Within PBEsol, Ba2LaSbO6 in Fm-3m (on the lattice of Ba2HoSbO6) (remark: without LO-TO splitting) is found to have a highest optical phonon frequency at Γ of 831 cm-1.
Within BEEF-vdW, CSi2Sn in Fmm2 (biaxial ε∥ = +1.5%, (010) plane) is found to have a strain energy of 5.076 meV atom⁻¹ and a ⟨σ∥⟩ (tension positive) of 2.825 GPa.